Task: estimate the PBE result for a neutral vacant K site (VK) (10-fold site) in K4ZnP2 (space group #166) (28-atom supercell).
Answer: average outward displacement of the defect's nearest neighbors -0.124 Å and largest displacement magnitude among host-lattice atoms 0.398 Å

Task: estimate the PBEsol result for a neutral vacant Cr site (VCr) in copper chromium disulfide (CuCrS2) (space group #160) (biaxially strained by +3% in the (0001) plane, cell of 28 atoms).
Answer: average outward displacement of the defect's nearest neighbors 0.044 Å and largest displacement magnitude among host-lattice atoms 0.292 Å

Task: estimate the PBE result for a neutral vacant Hf site (VHf) in hafnium zirconate (HfZrO4) (space group #11) (24-atom supercell).
Answer: average outward displacement of the defect's nearest neighbors 0.205 Å and largest displacement magnitude among host-lattice atoms 0.480 Å

Task: estimate the r²SCAN result for a neutral Ge-on-C antisite defect (GeC) (next to 2 Ge and 2 Si) in SiGeC2 (space group #115) (32-atom supercell).
Answer: average outward displacement of the defect's nearest neighbors 0.240 Å and largest displacement magnitude among host-lattice atoms 0.247 Å